Computed values

[DFT (PBEsol)] Fe-Ag-Pt-Ni compound Fe5AgPt3Ni in Pmm2, no. 25: ΔH_f = -0.04 eV atom⁻¹
[MS-PBEl] Bi2Sb2AsP3 in Cm, no. 8 (remark: doubtful: it includes the strain energy of another functional's geometry): ΔH_f = 0.12 eV atom⁻¹
[HSE06 hybrid DFT] TiSbTe in Immm, no. 71 (remark: doubtful: it includes the strain energy of another functional's geometry): ΔH_f = -0.61 eV atom⁻¹
[PET-MAD-S 1.6 (machine-learned potential)] scandium platinum copper germanide (Sc3Pt3CuGe2) in P-62m, no. 189: ΔH_f = -1.07 eV atom⁻¹
[DFT (PBEsol)] Fe-Pt-Pd-Ni compound Fe6Pt3PdNi2 in P4/mmm, no. 123: ΔH_f = -0.09 eV atom⁻¹
[BLYP] Mn-Co-Ni compound MnCo2Ni12 in C2/m, no. 12 (remark: doubtful: it includes the strain energy of another functional's geometry): ΔH_f = 0.02 eV atom⁻¹
[DFT-LDA] Nb2Al3Pt3 in Pmmn (remark: doubtful: it includes the strain energy of another functional's geometry): ΔH_f = -0.58 eV atom⁻¹
[HSE06+D3(BJ)] GaSnTe in R-3m (remark: doubtful: it includes the strain energy of another functional's geometry): ΔH_f = -0.18 eV atom⁻¹
[BLYP] indium gallium aluminum antimonide (InGa4AlSb6) in Cm, no. 8 (remark: doubtful: it includes the strain energy of another functional's geometry): ΔH_f = -0.20 eV atom⁻¹
[r2SCAN meta-GGA] ordered Ta0.5Nb0.5N in P-6m2, no. 187: ΔH_f = -1.37 eV atom⁻¹
[r2SCAN+D3(BJ)] nickel vanadium selenide (NiV2Se6) in C2/m, no. 12, 2D sheet, 1-layer: ΔH_f = -0.51 eV atom⁻¹
[r2SCAN meta-GGA] Cr-Co compound CrCo in Pmma, no. 51 (remark: doubtful: a missing or small moment may come from starting with too little spin, or none): ΔH_f = 0.33 eV atom⁻¹